{"compound": "HfSiO4", "space_group": "I41/amd", "system": "B on Si's site next to Si on Hf's site", "method": "PBE0", "pair binding energy (energy released on pairing) for (B_Si-Si_Hf)^× from B_Si^× + Si_Hf^× [eV]": 1.46, "pair binding energy (energy released on pairing) for (B_Si-Si_Hf)′ from B_Si′ + Si_Hf^× [eV]": 1.09, "pair binding energy (energy released on pairing) for (B_Si-Si_Hf)′′ from B_Si′ + Si_Hf′ [eV]": 0.46, "pair binding energy (energy released on pairing) for (B_Si-Si_Hf)′′′ from B_Si′ + Si_Hf′′ [eV]": -0.37}
{"compound": "CdPdF6", "space_group": "R-3, no. 148", "system": "substitutional oxygen on the fluorine site", "method": "r²SCAN with HSE06 band edges", "full width at half maximum of the emission band at 300 K for hole capture at charge -1 [eV]": 0.52}
{"compound": "KNiGa2(PO4)3·2H2O(001) slab", "space_group": "C2/c, no. 15", "system": "outermost layer O, subsurface half a plane of H and OH", "method": "r²SCAN+U", "site-projected magnetic moment of the outermost Ni atoms [μB]": 1.68}
{"compound": "Li4SrP2", "space_group": "R-3m, no. 166", "system": "substitutional sodium on the strontium site", "method": "HSE", "(1-/0) defect level above the top of the valence band [eV]": 0.04, "(1-/0) defect level below the bottom of the conduction band [eV]": 1.61}
{"compound": "wurtzite AlN", "space_group": "P63mc", "system": "O on N's site next to interstitial N", "method": "HSE", "remark": "the host may rearrange around O_N–N_i(+1)", "(0/1+) defect level above the top of the valence band [eV]": 1.75, "(0/1+) defect level below the bottom of the conduction band [eV]": 3.85}
{"compound": "Ir2Al5(10-10) slab", "space_group": "P63/mmc, no. 194", "system": "outermost layer half a plane of Al, subsurface Al", "method": "r²SCAN", "E_vac − EF [eV]": 4.36}
{"compound": "SnTaO3", "space_group": "C2", "system": "Sn vacancy, site 2a at 0 0.33 0, in the growth that favours it most", "method": "r²SCAN with HSE06 band edges", "remark": "further charges may be stable; From another starting structure this defect rearranged the whole cell, so a lower form exists, its energies are upper limits, and its levels may be wrong", "E_f(q = +2, EF = E_VBM) [eV]": 0.80, "E_f(q = +1, EF = E_VBM) [eV]": 0.86, "E_f(q = 0, EF = E_VBM) [eV]": 0.92}
{"compound": "Ag2InAlO4", "space_group": "P-3m1", "system": "Ho on Ag's site, in equilibrium with the phases into which the crystal would decompose", "method": "r²SCAN with HSE06 band edges", "remark": "further charges may be stable", "formation energy with the Fermi level at midgap [eV]": 4.55}
{"compound": "ordered ferroelectric HZO", "system": "interstitial silver (Ag_i) diffusion, q=+2, unpaired electrons: 1", "method": "RPA+ on HSE06's orbitals", "remark": "r2SCAN's value in the smaller cell, where this and the later corrections are taken, differs from the larger cell's by 0.26 eV; this method missed its lab check", "migration barrier along [1 0 0] [eV]": 1.63}
{"compound": "Mg2CdSe3", "space_group": "Cc, no. 9", "system": "substitutional lithium on the magnesium site, 4a site at (0, 0.08, 0)", "method": "r²SCAN+rVV10 with HSE06 band edges", "number of unpaired electrons (q = +1)": 0.00, "number of unpaired electrons (q = 0)": 1, "number of unpaired electrons (q = -1)": 0.00}
{"compound": "Zr3TiBi2(011) slab", "space_group": "Immm, no. 71", "system": "outermost layer Zr, subsurface Zr and Zr", "method": "r²SCAN", "E_vac − EF [eV]": 3.61}
{"compound": "CoAuF6(111) slab", "space_group": "P-1, no. 2", "system": "outermost layer F (out of CoAuF2), subsurface half a plane of F, half a plane of F, CoAuF (out of CoAuF2) and 2 F", "method": "r²SCAN+U+rVV10", "site-projected magnetic moment of the outermost Co atoms [μB]": 2.89}
{"compound": "Ti6SiAs2", "space_group": "P-62m", "system": "(0001) surface, ending in Ti3Si over Ti3As2", "method": "r²SCAN", "E_vac − EF [eV]": 3.38}
{"compound": "PbSb2O6-type calcium metaantimonate", "system": "substitutional silicon on the antimony site", "method": "r²SCAN with HSE06 band edges", "remark": "further charges may be stable", "(1-/0) defect level above the top of the valence band [eV]": 2.06, "(1-/0) defect level below the bottom of the conduction band [eV]": 2.73}
{"compound": "Pt3Pb2Se2", "space_group": "Cmcm", "system": "(130) surface, ending in Se (out of Pt2Se) over Pt, Pb, 2 Pt (out of Pt2Se) and Se", "method": "r²SCAN", "surface relaxation Δz of the outer Se atoms (relative to the slab center, outward positive) [Å]": -0.31}
{"compound": "ruthenium trioxide (RuO3)", "space_group": "P6322, no. 182", "system": "(10-12) slab, outermost layer 2 O, subsurface Ru, 2 O and Ru", "method": "r²SCAN", "surface formation energy [J m⁻²]": 0.62}
{"compound": "tetragonal palladium(II) fluoride(100) slab", "system": "outermost layer F, subsurface Pd", "method": "r²SCAN", "surface formation energy [J m⁻²]": 0.75}
{"compound": "tetragonal strontium magnesium molybdate", "system": "antisite magnesium on the molybdenum sublattice, at the allowed chemical potentials that minimize its formation energy", "method": "r²SCAN with HSE06 band edges", "remark": "further charges may be stable", "E_f(q = -1, EF = E_VBM) [eV]": 6.46, "E_f(q = -2, EF = E_VBM) [eV]": 8.07, "E_f(q = -3, EF = E_VBM) [eV]": 9.81, "E_f(q = -4, EF = E_VBM) [eV]": 11.96}
{"compound": "scandium(III) selenide (Sc2Se3)", "space_group": "Fddd, no. 70", "system": "substitutional arsenic on the selenium site, 32h position, fractional coordinates 0.12, 0.37, 0.21, optimal growth conditions for forming this defect", "method": "r²SCAN with HSE06 band edges", "remark": "further charges may be stable", "formation energy with the Fermi level at midgap [eV]": 1.01}
{"compound": "LaMgGe", "space_group": "P4/nmm", "system": "(001) surface, ending in La over Ge", "method": "r²SCAN", "direction-averaged surface stress (tensile positive) [N/m]": 1.8}
{"compound": "sinoite (disilicon dinitride oxide)", "system": "oxygen vacancy defect", "method": "HSE", "remark": "shallow levels aren't counted", "maximum stable defect charge q [e]": 2, "most negative thermodynamically stable charge state [e]": -2}
{"compound": "Al2Te2Se(130) slab", "space_group": "Imm2, no. 44", "system": "outermost layer Al, subsurface Te", "method": "r²SCAN+rVV10", "surface formation energy [J m⁻²]": 0.43}
{"compound": "MgCd3S4", "space_group": "P-43m, no. 215", "system": "sulfur interstitial, at the allowed chemical potentials that minimize its formation energy", "method": "r²SCAN+rVV10 with HSE06 band edges", "E_f(q = +4, EF = E_VBM) [eV]": 1.46, "E_f(q = +3, EF = E_VBM) [eV]": 1.01, "E_f(q = +2, EF = E_VBM) [eV]": 0.61, "E_f(q = +1, EF = E_VBM) [eV]": 0.91, "E_f(q = 0, EF = E_VBM) [eV]": 1.54, "E_f(q = -2, EF = E_VBM) [eV]": 7.12}
{"compound": "Ni4Au2Si7", "space_group": "C2/m", "system": "(001) surface, ending in half a plane of Si over Au", "method": "r²SCAN", "surface relaxation Δz of the outer Si atoms (relative to the slab center, outward positive) [Å]": -0.16}
{"compound": "platinum triiodide (PtI3)", "space_group": "C2/c, no. 15", "system": "substitutional oxygen on the iodine site, 8f lattice site located at 0.14, 0.1, 0.12", "method": "r²SCAN+rVV10 with HSE06 band edges", "zero-phonon line energy E_ZPL for capture of a hole by the defect with charge -1 [eV]": 0.67, "relaxation energy for hole capture in charge state -1 [eV]": 0.11, "average phonon energy ⟨ħω⟩ for hole trapping at a defect of charge -1 [meV]": 21, "lower-bound Huang-Rhys factor for capture of a hole by the defect with charge -1": 5.1, "classical hole capture barrier (q = -1) [eV]": 0.73, "luminescence peak if a centre of charge -1 captures a hole radiatively [eV]": 0.56}
{"compound": "Sr2V0.25Ru0.75O4", "space_group": "I4/mmm", "system": "random alloy", "method": "r²SCAN+U", "remark": "One of its two starts of the spins gave no result, and may have been far lower, so its energies are only upper limits", "average V–O nearest-neighbor distance [Å]": 1.94, "average Ru–O nearest-neighbor distance [Å]": 1.98}
{"compound": "ZrSi2O6", "space_group": "C2/c, no. 15", "system": "substitutional chlorine on the oxygen site, 8f lattice site located at 0.14, 0.26, 0.21", "method": "HSE", "remark": "further charges may be stable", "(0/1+) defect level above the top of the valence band [eV]": 5.24, "(0/1+) defect level below the bottom of the conduction band [eV]": 1.54, "(1-/0) defect level above the top of the valence band [eV]": 5.63, "(1-/0) defect level below the bottom of the conduction band [eV]": 1.16}
{"compound": "orthorhombic strontium hafnate", "space_group": "Pnma, no. 62", "system": "oxygen vacancy defect, 4c (0.48, 0.25, 0.57)", "method": "HSE", "remark": "further charges may be stable", "zero-phonon line energy E_ZPL for capture of a hole by the defect with charge +1 [eV]": 3.58, "relaxation energy for hole capture in charge state +1 [eV]": 1.04, "average phonon energy ⟨ħω⟩ for hole trapping at a defect of charge +1 [meV]": 54, "lower-bound Huang-Rhys factor for capture of a hole by the defect with charge +1": 19.3, "classical hole capture barrier (q = +1) [eV]": 1.56, "luminescence peak if a centre of charge +1 captures a hole radiatively [eV]": 2.54}
{"compound": "PbCrO(BO3)", "space_group": "Pnma", "system": "(001) surface, ending in Pb over B, 2 O and O", "method": "r²SCAN+U", "site-projected magnetic moment of the outermost Cr atoms [μB]": 2.40}
{"compound": "CuPt-ordered Ga2AsP", "system": "antisite phosphorus on the gallium sublattice, Wyckoff position 3a at (0, 0, 0), chemical potentials most favourable to the defect", "method": "r²SCAN with HSE06 band edges", "E_f(q = +2, EF = E_VBM) [eV]": 0.53, "E_f(q = +1, EF = E_VBM) [eV]": 1.38, "E_f(q = 0, EF = E_VBM) [eV]": 2.40, "E_f(q = -1, EF = E_VBM) [eV]": 4.10, "E_f(q = -2, EF = E_VBM) [eV]": 6.16, "E_f(q = -3, EF = E_VBM) [eV]": 8.22}
{"compound": "Tl4Ta2S11(001) slab", "space_group": "P-1, no. 2", "system": "outermost layer S, subsurface Tl", "method": "r²SCAN+rVV10", "surface relaxation Δz of the outer S atoms (relative to the slab center, outward positive) [Å]": 0.03}
{"compound": "In0.378Al0.622As", "space_group": "F-43m", "system": "random alloy", "method": "HSE", "calculated bandgap [eV]": 1.86}